Simulation summary

| compound | case | functional | remark | metastable trap level Et − Ev (+5/+4) [eV] |
|---|---|---|---|---|
| monoclinic hafnium oxide | (Nᵢ–S_O) defect complex | DFT-r2SCAN | S_O–N_i(+5) can rearrange into a lower defect; S_O–N_i(+5) may not be converged; S_O–N_i can rearrange into a lower defect; a level of S_O–N_i may be missing | 0.31 |